## AgNO2 (Imm2), sheet, 3 layers
PBE0@PBE results
EA: 4.8 eV

## In2TeSe (#8), isolated sheet, 2 layers
r²SCAN+D3(BJ) results
remark: doubtful
EA: 4.1 eV

## (010) HfSiO4 surface (#65), 13.0 Å film
HSE06@PBE results
EA: 5.0 eV

## Bi2Te3 (R-3m), sheet, 3 layers
rev-vdW-DF2 results
EA: 4.7 eV
expt.: Bi2Te3 (R-3m): electron affinity 5.2 eV